Rb$_{2}$CuI$_{3}$ (No. 15)
functional: r2SCAN+rVV10
cell volume per atom: 39.4 Å³/atom